fluorine substituting for oxygen in amorphous indium gallium zinc oxide (In:Ga:Zn = 2:3:1), O site originally coordinated by Ga (1.87 Å) and two In (2.12 and 2.14 Å)
functional: DD-PBE0
remark: a learned potential made the glass; not checked against measurements; one site in one model
Fermi level, counted upwards from the conduction band minimum, at which the ion takes two electrons and parts into a neutral O vacancy and a distant ion (charge +1): -0.04 eV

zinc-blende ZnS [F-43m, cubic], Ti_Zn, lowest-energy configuration for each charge state
functional: r2SCAN meta-GGA
remark: not checked against measurements
V_rel (q = +1, EF = VBM): 8.7 Å³
trace of the relaxation volume tensor for q = +1, EF at the CBM: 18.1 Å³
biaxial strain coefficient of the defect formation energy ((001) plane, tensile positive), lowest value over all orientations, charge state +1, Fermi energy at the valence-band edge: -41 meV/%
maximum dE_f/dε over defect orientations for biaxial tensile strain in the (001) plane, q = +1, EF at the VBM: -20 meV/%
lowest slope of formation energy vs. tensile strain among defect orientations, uniaxial stress along [110], charge +1, Fermi level at the valence band maximum: -21 meV/%
max. dE_f/dε over orientations (uniaxial stress ∥ [110], tensile ε > 0, q = +1, EF = E_VBM): -10 meV/%